Simulation summary

| Compound | Space group | Case | Theory | Remark | Result | experiment |
|---|---|---|---|---|---|---|
| orthorhombic ordered In0.25Sc0.75N | #25 | - | DFT (PBEsol) | - | ρ 4.682 g cm⁻³; avg. NN distance rNN 2.131 angstrom; cell parameter a 3.712 angstrom; lattice constant b 4.529 angstrom; c-axis length 6.450 angstrom; mean distance between the scandium site and the 4 closest atoms 2.165 angstrom | - |
| orthorhombic Ga3AsSb2 | #44 | - | DFT (PBE) | doubtful | ρ 5.239 g cm⁻³ | - |
| monoclinic SnC | #8 | - | DFT (PBE) | - | ρ 5.855 g cm⁻³; avg. NN distance rNN 1.973 angstrom; cell parameter a 11.68 angstrom; lattice constant b 2.812 angstrom; c-axis length 6.914 angstrom; conventional unit-cell parameter β 101.6 degrees | - |
| rhombohedral BiSbSe3 | #160 | - | PBE+D3(BJ) | - | ρ 6.935 g cm⁻³; avg. NN distance rNN 2.865 angstrom; cell parameter a 4.084 angstrom; c-axis length 28.23 angstrom; mean first-shell distance at the Se site 2.928 angstrom | - |
| TaC | R3m | - | DFT (PBE) | - | ρ 11.38 g cm⁻³; avg. NN distance rNN 2.085 angstrom; cell parameter a 3.421 angstrom; c-axis length 41.67 angstrom; mean distance between the tantalum site and the 4 closest atoms 2.091 angstrom | TaC (fcc, Fm-3m): density 14.5 g/cm³ |
| cubic NbWCo4 | #216 | - | DFT (PBEsol) | - | ρ 11.92 g cm⁻³; avg. NN distance rNN 2.458 angstrom; cell parameter a 6.585 angstrom; mean distance between the niobium site and the 16 closest atoms 2.761 angstrom | - |
| C15 NbCo2 | Fd-3m | +1% biaxial strain in the (001) plane | DFT (PBE) | - | ρ 9.137 g cm⁻³; avg. NN distance rNN 2.507 angstrom; shortest Nb–neighbor distance in the first coordination shell 2.769 angstrom; maximum first-shell bond length around niobium 2.920 angstrom; perpendicular strain ε⊥ along the (001) normal -0.930 % | - |
| VSnS2Se2 | P-3m1 | - | PBE+D3(BJ) | - | ρ 5.175 g cm⁻³; avg. NN distance rNN 2.549 angstrom; cell parameter a 3.573 angstrom; c-axis length 11.37 angstrom; mean distance between the tin site and the 6 closest atoms 2.668 angstrom | - |
| orthorhombic KLaZr2O6 | #25 | - | DFT (r2SCAN) | - | ρ 5.334 g cm⁻³; avg. NN distance rNN 2.190 angstrom; cell parameter a 4.114 angstrom; c-axis length 4.147 angstrom; mean distance between the zirconium site and the 6 closest atoms 2.086 angstrom | - |
| trigonal NbCrRu2N4 | #156 | - | DFT (PBEsol) | - | ρ 8.609 g cm⁻³; avg. NN distance rNN 2.060 angstrom; cell parameter a 2.885 angstrom; c-axis length 10.78 angstrom; mean distance between the niobium site and the 6 closest atoms 2.134 angstrom | - |
| MoSn | P213 | - | DFT (r2SCAN) | - | ρ 9.612 g cm⁻³; avg. NN distance rNN 2.680 angstrom; cell parameter a 5.294 angstrom; mean distance between the tin site and the 13 closest atoms 3.038 angstrom | - |
| BaCoAgIn2 | I4mm | - | DFT (PBEsol) | - | ρ 7.516 g cm⁻³; avg. NN distance rNN 2.756 angstrom; cell parameter a 4.541 angstrom; c-axis length 11.44 angstrom; mean distance between the cobalt site and the 5 closest atoms 2.593 angstrom | - |
| cubic LaFeO3 | #221 | - | DFT (PBEsol) | - | ρ 7.292 g cm⁻³; avg. NN distance rNN 2.063 angstrom; cell parameter a 3.809 angstrom; mean distance between the iron site and the 6 closest atoms 1.905 angstrom | LaFeO3 (orthorhombic perovskite, Pbnm, Pnma): density 6.705 g/cm³ (powder, XRD Rietveld refinement) |
| HfSiO4 | P21/m | - | DFT (PBE) | - | ρ 6.829 g cm⁻³; avg. NN distance rNN 1.745 angstrom; cell parameter a 5.421 angstrom; lattice constant b 3.622 angstrom; c-axis length 6.858 angstrom; conventional unit-cell parameter β 102.2 degrees | HfSiO4 (tetragonal, I41/amd): density 7 g/cm³ (298 K) |
| cubic CdV2O6 | #225 | - | DFT (r2SCAN) | - | ρ 5.077 g cm⁻³; avg. NN distance rNN 1.936 angstrom; cell parameter a 7.404 angstrom; mean distance between the cadmium site and the 12 closest atoms 2.618 angstrom | CdV2O6 (C2/m): density 4280 kg/m³ |
| hexagonal MoSSe | #186 | - | PBE+D3(BJ) | - | ρ 6.217 g cm⁻³; avg. NN distance rNN 2.444 angstrom; cell parameter a 3.212 angstrom; c-axis length 12.38 angstrom; mean distance between the molybdenum site and the 6 closest atoms 2.464 angstrom | - |
| cubic ZrN | - | - | DFT (PBEsol) | - | ρ 7.397 g cm⁻³; avg. NN distance rNN 2.277 angstrom; cell parameter a 4.555 angstrom; mean distance between the zirconium site and the 6 closest atoms 2.277 angstrom | density 7.32 g/cm³ (cubic, 293 K), a = 4.585 Å (NaCl type, single crystal, neutron diffraction) |
| rhombohedral FePd | #166 | pressure: 1.5 GPa | DFT (PBEsol) | - | ρ 10.24 g cm⁻³; avg. NN distance rNN 2.636 angstrom; smallest separation between any palladium atom and another atom 2.636 angstrom | - |
| monoclinic Hf3RuN2 | #9 | - | DFT (PBE) | - | ρ 12.97 g cm⁻³; avg. NN distance rNN 2.167 angstrom; cell parameter a 6.263 angstrom; lattice constant b 10.90 angstrom; c-axis length 5.840 angstrom; conventional unit-cell parameter β 121.4 degrees | - |
| CdI2-type HfSe2 | - | - | PBE+D3(BJ) | - | ρ 7.689 g cm⁻³; avg. NN distance rNN 2.669 angstrom; cell parameter a 3.716 angstrom; c-axis length 6.075 angstrom; mean distance between the selenium site and the 3 closest atoms 2.669 angstrom | density 7.46 g/cm³, a = 3.748 Å (CdI2 type) |
| tetragonal WO3 | #129 | - | DFT (r2SCAN) | - | ρ 6.904 g cm⁻³; avg. NN distance rNN 1.817 angstrom; cell parameter a 5.300 angstrom; c-axis length 3.970 angstrom | a = 5.25, c = 3.915 Å (α (tetragonal), phase stable 720 to 900 C); WO3 (P21/c): density 7.16 g/cm³ (crystalline, approximate) |
| SnSiO4 | C2 | - | DFT (PBEsol) | doubtful | ρ 3.219 g cm⁻³; mean distance between the tin site and the 4 closest atoms 1.936 angstrom | - |
| trigonal TiMoSe4 | #164 | - | PBE+D3(BJ) | - | ρ 6.273 g cm⁻³; avg. NN distance rNN 2.539 angstrom; cell parameter a 3.355 angstrom; c-axis length 24.97 angstrom; mean distance between the titanium site and the 6 closest atoms 2.537 angstrom | - |
| orthorhombic Na4P3Br3 | #44 | - | DFT (PBE) | - | ρ 1.787 g cm⁻³; avg. NN distance rNN 2.586 angstrom; cell parameter a 7.744 angstrom; lattice constant b 8.172 angstrom; c-axis length 12.47 angstrom; mean first-shell distance at the Na site 3.174 angstrom | - |